Computed values

Formula; Space group; Case; Functional; Remark; Result
CaHgZn2S4; P3m1; -; PBE; -; harmonic average of the effective mass of holes over crystal directions 0.413 mₑ
Rb2MnTe2; Ibam; at 2 GPa; PBEsol; -; magnetic moment 1.00 μB per atom
TiMoS4; P-6m2; on the lattice of MoWS4; r²SCAN+D3(BJ); -; "avg. NN distance r_NN 2.394 Å; mean bond length between the Ti site and its 6 nearest neighbours 2.389 Å"
Cs2PbGeCl6; Fm-3m; -; PET-OMat-S+D3(BJ) (machine-learned potential); -; ΔE_f -1.70 eV/atom
Li2HfWO6; R3; -; PET-OMat-S+D3(BJ) (machine-learned potential); -; atomic volume 10.7 A^3/atom
NbSiC2; P3m1; -; MS2; doubtful: it includes the strain energy of another functional's geometry; ΔE_f 0.19 eV/atom
Hf3NbO8; Pmm2; -; MACE-MPA-0 (machine-learned potential); -; ΔE_f -3.40 eV/atom
CoPd3Ni2; C2/m; -3% uniaxial strain along [001]; PBEsol; -; calculated band-gap energy 0.00 eV
WGe2SiO8; P3m1; -; PBEsol; -; calculated band-gap energy 0.00 eV
Ti4InAlC2; P-6m2; -; PBEsol; -; ΔE_f -0.76 eV/atom
GaS; P6_3mc; +3.38% shear strain between [1-100] and [11-20]; PBE+D3(BJ); -; "harmonic average of the effective mass of holes over crystal directions 0.403 mₑ; strain energy per atom 3.200 meV per atom; shearing stress (τ) 1.413 GPa"
Cs6OBr4; R-3c; +1.6% biaxial strain in the (0001) plane, other dimensions held; PBE; -; "avg. NN distance r_NN 3.209 Å; shortest Cs nearest-neighbour distance 2.914 Å; largest Cs–ligand distance in the first coordination shell 2.914 Å"